DFT results

## BaPdAgAu in R3m
r²SCAN results
interband imaginary permittivity ε″ at 3 eV: 7.3
interband imaginary permittivity ε″ at 5 eV: 4.1

## CrGeNbO6 in P42nm, No. 102
r²SCAN+U shifted to the HSE06 gap results
threshold energy for direct absorption of 1 per micrometer: 3.53 eV
calculated absorption onset energy minus bandgap: 0.23 eV
threshold energy for direct absorption of 10 per micrometer: 4.58 eV
direct absorption coefficient at 589 nm: 0.00 per μm
theoretical maximum power conversion efficiency of a 0.5 μm thick solar cell from direct absorption: 0.9 %

## Ru2PtAl3 in P4/mmm, No. 123
r²SCAN results
shear modulus of elasticity: 109 GPa
tensile modulus: 279 GPa
ν: 0.29
calculated density: 9.77 g/cm^3
B: 217 GPa
elastic anisotropy index Aᵁ: 0.16

## Ni3Al2Si in Cmmm, No. 65
r²SCAN results
average imaginary part of the interband relative permittivity (800–2500 nm): 19

## Ir3PtB3 in R-3, No. 148
r²SCAN results
stiffness coefficient c11: 353 GPa
stiffness coefficient c12: 231 GPa
stiffness coefficient c13: 196 GPa
stiffness coefficient c33: 229 GPa
stiffness coefficient c44: 128 GPa
stiffness coefficient c14: 3.4 GPa

## TiNi in Pnma
r²SCAN results
Ti 3d projected DOS at the Fermi level (states/eV per Ti atom): 0.69
Ni 3d projected DOS at the Fermi level (states/eV per Ni atom): 0.23

## Cs4TlI5 in I4, No. 79
r²SCAN with spin–orbit coupling results
valence-band spin-splitting energy: 2 meV
magnitude of the conduction-band spin splitting: 3 meV

## Rb2SnTe2S in P-1, No. 2
r²SCAN+rVV10 results
mean atomic volume: 40 Å3/atom